r2SCAN + Kubo-Greenwood on PBEsol geometries gives random substitution of aluminum by nickel in Ni3Al (trinickel aluminide) [Pm-3m] (orientational average without atomic motion, starting from ferromagnetic order, defects on 48% of aluminum positions or 12.0 out of 100 sites in the crystal) (remark: spin-orbit coupling, which is left out, would probably raise it; any ferromagnetism of this host is weak, and may not be real; this functional tends to overestimate metals' moments) a spin-resolved residual resistivity for spin aligned with the starting magnetization of 32 μΩ cm and a spin-down residual resistivity (spin antiparallel to the initial moments) of 100 μΩ cm. PBEsol + Kubo-Greenwood predicts that O atoms randomly occupying interstitial sites in CoAl (cobalt monoaluminide) [Pm-3m] (defect-to-lattice-site ratio 6.1:100, initial spin moments aligned parallel, no thermal displacements, directional average) (remark: not checked against measurements; the interstitials may not be on their most stable site; another site could change it twofold or more; not fully relaxed) has a spin-resolved residual resistivity for spin aligned with the starting magnetization of 330 μΩ cm and a spin-down residual resistivity (spin antiparallel to the initial moments) of 340 μΩ cm.